{"formula": "wurtzite GaN with In on 16.7% of the cation sites", "case": "(0001) film at +3% biaxial strain, one quasi-random Ga40In8N48 cell, uniform polarization reversal through the layered hexagonal structure", "xc": "PBEsol", "remark": "not checked against measurements", "ferroelectric switching barrier [meV per formula unit]": 395.8, "energy difference between the reversed and initial states at fixed dopant positions [meV per formula unit]": 0.0, "switched charge density along c divided by two (P_s) [μC/cm2]": 117.7}